Q: What does one-shot HSE06 on r2SCAN+rVV10 orbitals and geometries give for an antipolar o-HfO₂ (001) film (Pbca, freestanding, 6 cation layers thick) (lattice allowed to relax in the film plane, areas evaluated as cut, nothing adsorbed, axes of the 10.0 × 5.2 × 5.0 Å cell) (remark: not checked against measurements; the k-mesh can miss a band edge)?
A: The mean IE of the two faces is 7.88 eV, the depth of the conduction band minimum below the vacuum level, averaged over both faces is 2.66 eV and the calculated electronic band gap (counting any surface states) is 5.22 eV.

Task: estimate the r2SCAN+rVV10 result for an unsupported 2-cation-layer Hf₀.₅Zr₀.₅O₂ (1̄11) slab cleaved from the monoclinic P21/c phase (alternating Hf/Zr planes, optimized in-plane lattice constants, areas from the as-cut cell, no adsorbates) (remark: not checked against measurements; the k-mesh can miss a band edge).
Answer: ionisation energy on the higher-vacuum-level side 7.28 eV, ionization energy of the surface with the lower vacuum level 7.16 eV, depth of the conduction band minimum below the higher of the two surface vacuum levels 2.67 eV, electron affinity (EA) on the lower-vacuum-level side 2.54 eV and calculated electronic band gap (counting any surface states) 4.62 eV

Task: estimate the HSE06 on r2SCAN+rVV10 geometries result for a free-standing (001) slab of tetragonal (P42/nmc) ZrO₂ with 8 cation layers (indexing cell 3.6 Å × 3.6 Å × 5.2 Å, H₂O uptake of 2 per 26 Å² per side) (remark: this method missed its lab check; it may have no barrier to the lower form; sensitive to the arrangement of H; only metastable; the k-mesh can miss a band edge).
Answer: ionization energy (IE) from the bulk VBM to the mean vacuum level of the two faces 7.57 eV